Simulation summary

compound	system	theory	remark	defect-induced shift in the Ti 2p binding energy of the same atom [eV]
orthorhombic Hf₀.₅Zr₀.₅O₂ slab between the (111) surfaces of two TiN electrodes, with a further 5.6 O atoms per square nanometre	Ti atom (bonded to 5 N at 2.04 to 2.15 Å and 1 O at 2.23 Å; bonded to the added O; 2.3 Å into the electrode from the electrode's outer plane that the polarization points towards) at O on N's site (3.5 Å into the electrode from the electrode's outer plane that the polarization points towards) in a stack	r²SCAN ΔSCF	atoms' shifts narrowly missed their lab check; one small model of the interface; the oxide has a head-to-head domain wall	-0.07
O-enriched TiN(001)/monoclinic HfO₂(010)/TiN(001) heterostructure (O excess of 7.5 nm⁻²)	Ti atom (bonded to 3 O at 1.92 to 2.19 Å and 3 N at 2.12 to 2.25 Å; bonded to the added O; 0.4 Å outside the electrode's outer plane) at O on N's site (0.3 Å into the electrode from the electrode's outer plane) in a stack	r²SCAN ΔSCF	atoms' shifts narrowly missed their lab check; one small model of the interface	0.16